Task: estimate the ωB97M-V//r²SCAN+rVV10 result for the reaction Ru(tmm)(CO)3 → Ru(tmm)(CO)2* + CO (Ru(tmm)(CO)3 = tricarbonyl(trimethylenemethane)ruthenium) on β-Si3N4(0001) with a mixed termination of Si-H at 6.0 nm⁻² and NH at 6.0 nm⁻² (1.50 nm² cell) (remark: not checked against measurements).
Answer: energy of the separated products relative to the separated reactants 0.77 eV

Task: estimate the r²SCAN+rVV10 result for the reaction Ru(EtCp)2 → C14H17Ru* + H* (by C-H scission; Ru(EtCp)2 = bis(ethylcyclopentadienyl)ruthenium) at a full inhibitor layer of pinacolborane (bound by HBpin → BC6H12O2* + ½ H2; 2.5 per nm²), less one molecule per cell, on pristine Ru(0001) (1.57 nm² cell) (remark: an unconfirmed saddle).
Answer: net Bader charge of the reacting Ru atom at the TS 0.09 e, net Bader charge of the reacting C atom at the TS -0.23 e and net Bader charge of the reacting H atom at the TS 0.02 e